Simulation summary

Formula; Space group; Case; Functional; Remark; Total magnetization of the cell [Bohr magnetons]; Maximum atom-resolved spin moment [Bohr magnetons]
Rb2MgCdF6; P4/mmm; neutral Cd vacancy, supercell of 40 atoms; vdW-DF-C09; doubtful: the moment doesn't fit the electron count, so bands are partly filled on this k-mesh; 1.887; 0.205
Al3B2As5; Cm; neutral As vacancy (next to 1 B), supercell of 30 atoms; DFT-PBEsol; -; 0.998; 0.131
stannite Cu2ZnSiTe4; I-42m; Co dopant on a Si site, substitution level 1/4; DFT (r2SCAN); doubtful: the moment doesn't fit the electron count, so bands are partly filled on this k-mesh; 2.199; 2.114
pyrite-type SiN2; -; As dopant on a Si site, substitution level 1/8; vdW-DF-cx; doubtful: the moment doesn't fit the electron count, so bands are partly filled on this k-mesh; 0.756; 0.153